## Ag₂Ni₃Ba (P6/mmm, hexagonal)
TM results
calculated E_gap: 0.00 eV

## N₂S₃O₂ (C2/c, monoclinic)
r2SCAN+D3(BJ) results
calculated E_gap: 1.54 eV

## MgAg4Sn (F-43m), on the lattice of MgCu4Sn
HISS+SOC results
calculated E_gap: 0.00 eV

## SnSi5 (I-4m2)
SCAN0 results
calculated E_gap: 1.74 eV